Simulation summary

According to r2SCAN, BaCa$_{3}$Zn$_{4}$ (space group P4/mmm, tetragonal) has an interband ε2 (3 eV) of 4.7 and an interband ε2 (5 eV) of 2.9.

At the r2SCAN level, Ni$_{2}$RhZn$_{2}$ (space group C2/m, monoclinic) shows a resistivity times mean free path along worst axis of 13.9 ×10⁻¹⁶ Ω m².